First-principles data

formula	space group	case	method	remark	quadrupole coupling eQVzz/h of ¹⁴N [MHz]	net spin on the atom (in its Voronoi cell) [electrons]
β-silicon nitride	P6₃/m, #176	Se atom occupying a N lattice site, charge -2, spin 1/2, on the N site with 3 Si at a mean 1.74 Å, about C1 symmetry, nucleus: N with 3 Si at 1.71 to 1.79 Å, 1.79 Å from the atom with the most spin	r2SCAN on HSE06 geometries	this charge is never the stable one	-2.35	0.072
α-gallium nitride	-	B-Li pair (B(Ga)–Li(Ga)), charge -1, spin 1/2, about C1 symmetry, nucleus: N with 1 B at 1.61 Å and 2 Ga at 2.01 to 2.02 Å, with the most spin	r2SCAN on HSE06 geometries	-	3.54	0.766